Simulation summary

* HgRuCsAs (No. 129): DFT (PBEsol) resistivity at 300 K 38 μΩ cm
* RhLiH2 (No. 166): DFT (r2SCAN) resistivity at 300 K 15 μΩ cm
* AuBaSi (No. 187): DFT (PBEsol) resistivity at 300 K 43 μΩ cm
* LiOsPt2 (P-6m2): DFT (PBEsol) resistivity at 300 K 10 μΩ cm
* Al2Ru2CaB (No. 123): DFT (r2SCAN) resistivity at 300 K 20 μΩ cm
* Cd2Pt (No. 123): DFT (PBEsol) resistivity at 300 K 6 μΩ cm
* Be2RhNi (No. 225): DFT (r2SCAN) resistivity at 300 K 4 μΩ cm
* LaPtGe2 (Cmcm): DFT (r2SCAN) resistivity at 300 K 30 μΩ cm
* BiZnPd (No. 216): DFT (PBEsol) resistivity at 300 K 14 μΩ cm
* SnZrPo (No. 129): DFT (r2SCAN) resistivity at 300 K 37 μΩ cm
* Al2YC2 (No. 164): DFT (r2SCAN) resistivity at 300 K 17 μΩ cm
* TaH (No. 66): DFT (r2SCAN) resistivity at 300 K 9 μΩ cm
* AgTh2Si3 (No. 187): DFT (PBEsol) resistivity at 300 K 16 μΩ cm
* Pd2IrLi3 (No. 187): DFT (PBEsol) resistivity at 300 K 5 μΩ cm
* CrB-type VB (Cmcm): DFT (r2SCAN) resistivity at 300 K 10 μΩ cm [lab value: resistivity 35 μΩ cm (approximate)]
* LaCuZn4 (P-6m2): DFT (r2SCAN) resistivity at 300 K 23 μΩ cm
* HfTiSi4 (Amm2): DFT (PBEsol) resistivity at 300 K 20 μΩ cm
* MgZr4C3 (R-3m): DFT (PBEsol) resistivity at 300 K 28 μΩ cm
* Be2CuNi (No. 225): DFT (r2SCAN) resistivity at 300 K 5 μΩ cm
* Bi2OsSc6 (No. 189): DFT (r2SCAN) resistivity at 300 K 274 μΩ cm
* Zr6MoSb2 (P-62m): DFT (PBEsol) resistivity at 300 K 98 μΩ cm
* Al2MgSi2 (No. 164): DFT (PBEsol) resistivity at 300 K 46 μΩ cm
* Cd3Na (No. 221): DFT (r2SCAN) resistivity at 300 K 10 μΩ cm
* MgCd (Pmma): DFT (r2SCAN) resistivity at 300 K 6 μΩ cm